Computed values

Crystal	Space group	Case	Theory	Surface energy [J/m²]
HfRhSi	#62	(013) slab	r2SCAN	2.2
Ca3Mg2Ni13	R-3m	(01-12) surface	r2SCAN+rVV10	1.8
Co5Al6	#71	(101) slab	r2SCAN	2.3
SrNi2F6	P-31m	(11-20) surface	r2SCAN	0.7
Sc5SiTe5	#12	(20-1) slab	r2SCAN+rVV10	0.7
Sr3Rh8B6	#69	(111) slab	r2SCAN	1.7
Sr2RhO3	#71	(001) slab	r2SCAN+rVV10	0.9
Bi2MnScO6	P21/c	(010) surface	r2SCAN	0.8
AgCr2Se4	#227	(100) slab	r2SCAN	0.6
ScAu	#221	(110) slab	r2SCAN+rVV10	1.4
HfIr3	#221	(221) slab	r2SCAN	2.9
ErFe2Co2B	Cmm2	(001) surface	r2SCAN	2.2
Sc2Cu17	#166	(0001) slab	r2SCAN	1.5
AgHg2BSe4	#82	(110) slab	r2SCAN	0.2
Mg3In2Se6	P-3m1	(0001) surface	r2SCAN	0.0
La3In2Ga3O12	#230	(110) slab	r2SCAN	1.6